Calculated properties

When the H2(a) → 2 H(a) step on a NiAl(100) slab with Al termination is calculated with harmonic transition-state theory on r2SCAN+rVV10//rev-vdW-DF2 (remark: the same calculation in rev-vdW-DF2 missed its lab check on barriers), the log10 of the forward rate constant in s⁻¹ at 200 °C is 8.0, the log10 of the forward rate constant in s⁻¹ at 300 °C is 8.3, the log10 of the forward rate constant in s⁻¹ at 400 °C is 8.5, the 300 °C reverse rate constant per site at unit coverages, log10(k/s⁻¹) is 1.6 and the log10 of the reactive sticking coefficient at 300 °C is -3.0.
When CH2CO(a) → CH2(a) + CO(a) on the iridium (100) surface is calculated with harmonic transition-state theory on optB88-vdW//rev-vdW-DF2 (remark: the same calculation in rev-vdW-DF2 missed its lab check on barriers), the log10 of the forward rate constant in s⁻¹ at 200 °C is 8.9, the log10 of the forward rate constant in s⁻¹ at 300 °C is 9.9, the log10 of the forward rate constant in s⁻¹ at 400 °C is 10.5, the 300 °C reverse rate constant per site at unit coverages, log10(k/s⁻¹) is 1.6 and the log10 of the reactive sticking coefficient at 300 °C is 0.0.
When the elementary step CH2CN* → CHCN* + H* at the Hf/N-terminated (100) surface of HfN is calculated with harmonic transition-state theory on RPBE//rev-vdW-DF2, the log10 of the forward rate constant in s⁻¹ at 200 °C is -0.2, the log10 of the forward rate constant in s⁻¹ at 300 °C is 2.1, the log10 of the forward rate constant in s⁻¹ at 400 °C is 3.7 and the 300 °C reverse rate constant per site at unit coverages, log10(k/s⁻¹) is 1.3.
We ran harmonic transition-state theory on r2SCAN+rVV10//rev-vdW-DF2 on Si2Cl6 decomposition (Si2Cl6* → 2 SiCl3*) on Si-terminated CoSi2(111) predosed with 5.4 CH2CHCH2 per nm² (lateral cell area: 1.12 nm²) (remark: the same calculation in rev-vdW-DF2 missed its lab check on clean surfaces' barriers; the surface itself rearranges; no saddle, and the path may rise further; may be too fast, as any rise to the separated fragments isn't counted) and found that its log10 of the forward rate constant in s⁻¹ at 200 °C is -13.9, its log10 of the forward rate constant in s⁻¹ at 300 °C is -8.9, its log10 of the forward rate constant in s⁻¹ at 400 °C is -5.4 and its log10(s_r) at 300 °C, with s_r the reactive sticking coefficient without blocking by the layer is -20.9.